Calculated properties

r²SCAN predicts that an O atom (of a hydroxyl; neighbours In at 2.20 Å (which has 5 O), In at 2.21 Å (5 O), In at 2.62 Å (6 O); H at 0.995 Å; 1.0 Å from the defect) at interstitial H (charge +1; as a hydroxyl; nearest metals In at 2.6 Å, In at 2.7 Å, In at 2.8 Å, In at 2.9 Å and In at 3.1 Å) in a-In2O3 (remark: such values missed their lab check; a learned potential made the glass) has a ¹⁷O QCC (C_Q) of 4.98 MHz and a η (EFG) of 0.73. LAK on r²SCAN geometries predicts that an O atom (bonded to 1 In, 1 Ga and 1 Zn; 2.92 Å from the defect) at an O vacancy (charge 0; the missing O was bonded to 1 In, 2 Ga and 1 Zn; nearest metals In at 1.4 Å, Ga at 1.8 Å, Zn at 2.5 Å, Ga at 2.5 Å and Ga at 3.5 Å) in amorphous In-Ga-Zn oxide (In:Ga:Zn = 1:2:1) (remark: such values missed their lab check; a learned potential made the glass) has a ¹⁷O QCC (C_Q) of 4.03 MHz. LAK on r²SCAN geometries predicts that an O atom (bonded to 3 Ga; 2.35 Å from the defect) at interstitial H (charge -1; as H on metal; nearest metals Ga at 1.5 Å, Ga at 2.5 Å, Zn at 2.8 Å, Ga at 3.3 Å and Ga at 3.4 Å) in amorphous InGaZnO4 with a low mass density of 5.53 g cm⁻³ (remark: such values missed their lab check; a learned potential made the glass; usually not the lowest form at this charge; includes a lasting rearrangement of the glass) has a ¹⁷O QCC (C_Q) of 5.97 MHz. r²SCAN predicts that an O atom (bonded to 1 In and 3 Zn; 3.37 Å from the defect) at an O vacancy (charge +2; the missing O was bonded to 3 In and 1 Zn; nearest metals In at 2.0 Å, In at 2.2 Å, In at 2.6 Å, Zn at 2.8 Å and Zn at 2.9 Å) in non-crystalline In-Zn oxide of metal composition In:Zn = 1:3 (remark: such values missed their lab check; a learned potential made the glass; includes a lasting rearrangement of the glass; the sign means little, as η is near 1) has a ¹⁷O QCC (C_Q) of -3.89 MHz and a η (EFG) of 0.96. HSE06 on r²SCAN geometries gives an O atom (bonded to 1 In and 3 Zn at 1.92 to 2.28 Å) in amorphous In-Ga-Zn-O (In:Ga:Zn = 1:1:2) (quenched sample no. 2, free of defects) (remark: such values missed their lab check; a learned potential made the glass) a ¹⁷O QCC (C_Q) of -1.86 MHz. HSE06 on r²SCAN geometries predicts that an O atom (bonded to 3 In; 3.42 Å from the defect) at an O vacancy (charge 0; the missing O was bonded to 3 In and 1 Zn; nearest metals In at 1.7 Å, In at 1.9 Å, Zn at 2.2 Å, In at 2.7 Å and In at 3.5 Å) in amorphous In-Ga-Zn oxide (In:Ga:Zn = 5:1:3) (remark: such values missed their lab check; a learned potential made the glass) has a ¹⁷O QCC (C_Q) of 5.07 MHz. HSE06 on r²SCAN geometries gives an O atom (bonded to 2 In and 2 Ga; 3.69 Å from the defect) at an O vacancy holding one H (charge +1; as H on metal; the missing O was bonded to 3 In and 1 Ga; nearest metals In at 1.9 Å, In at 2.2 Å, In at 2.6 Å, Ga at 2.7 Å and In at 3.8 Å) in amorphous In-Ga-Zn-O (In:Ga:Zn = 3:2:1) (remark: such values missed their lab check; a learned potential made the glass) a ¹⁷O QCC (C_Q) of 2.43 MHz. LAK on r²SCAN geometries gives an O atom (bonded to 2 In and 2 Zn at 1.97 to 2.17 Å) in amorphous In-Ga-Zn-O (In:Ga:Zn = 2:1:1) (quenched sample no. 7, free of defects) (remark: such values missed their lab check; a learned potential made the glass) a ¹⁷O QCC (C_Q) of -1.91 MHz.